First-principles data

diamond cubic silicon (Fd-3m), C_{i}-F_{i}, charge 0, spin 1/2, about Cs symmetry, nucleus: Si with 4 Si at 2.32 to 2.36 Å, 3.29 Å from the atom with the most spin, mean of 2 alike / PBEsol on HSE06 geometries (remark: sensitive to the k-mesh) / site spin magnetisation (Voronoi-cell integration) 0.030 electrons
α-quartz SiO2 (P3221), P on Si's site next to a vacancy of Si, charge 0, spin 1/2, about C1 symmetry, nucleus: P with 4 O at 1.45 to 1.58 Å, part of the defect, 3.87 Å from the atom with the most spin / DD-PBE0 on HSE06 geometries / site spin magnetisation (Voronoi-cell integration) 0.000 electrons
4H-silicon carbide, Si_{C} center, 4H polytype, charge +1, spin 1/2, on the quasi-cubic site of C, about C1 symmetry, nucleus: Si with 4 C at 1.88 to 1.90 Å, 4.78 Å from the atom with the most spin / hybrid DFT (HSE06) / site spin magnetisation (Voronoi-cell integration) 0.014 electrons / local s-channel spin population (PAW-sphere projection) -0.001 electrons / atomic p spin population ρ_p (PAW sphere) 0.008 electrons / atomic d spin population ρ_d (PAW sphere) 0.007 electrons
HfO2 (Pca21), vacancy of Hf next to a vacancy of O, charge -3, spin 1/2, on the O site with 3 Hf at a mean 2.10 Å, about C1 symmetry, nucleus: Hf with 6 O at 2.01 to 2.24 Å, 3.5 Å from the atom with the most spin / PBEsol on HSE06 geometries (remark: the electron may be partly the host's own) / site spin magnetisation (Voronoi-cell integration) 0.240 electrons
cubic Y2O3 (Ia-3), vacancy of O next to a vacancy of O, charge -1, spin 1/2, about C2 symmetry, nucleus: Y with 5 O at 2.23 to 2.33 Å, 3.56 Å from the atom with the most spin, mean of 2 alike / PBEsol on HSE06 geometries / site spin magnetisation (Voronoi-cell integration) 0.006 electrons
sinoite (disilicon dinitride oxide), Ge_{Si} center, charge -1, spin 1/2, about C1 symmetry, nucleus: Si with 1 O at 1.64 Å and 3 N at 1.67 to 1.73 Å, 3.01 Å from the atom with the most spin / DD-PBE0 on HSE06 geometries (remark: this charge is never the stable one) / site spin magnetisation (Voronoi-cell integration) 0.008 electrons
zinc-blende SiGe (F-43m), B on Ge's site next to a vacancy of Si, an ordered alloy, charge 0, spin 1/2, about Cs symmetry, nucleus: Ge with 3 Si at 2.41 to 2.48 Å, 3.69 Å from the atom with the most spin, mean of 2 alike / r2SCAN on HSE06 geometries / site spin magnetisation (Voronoi-cell integration) 0.045 electrons
β-silicon nitride, C_{N}-Va_{N}, charge +1, spin 1/2, on the N site with 3 Si at a mean 1.74 Å and the N site with 3 Si at a mean 1.74 Å, about C1 symmetry, nucleus: Si with 3 N at 1.73 to 1.75 Å and 1 C at 1.82 Å, 1.82 Å from the atom with the most spin / PBEsol on HSE06 geometries (remark: this charge is never the stable one) / site spin magnetisation (Voronoi-cell integration) 0.019 electrons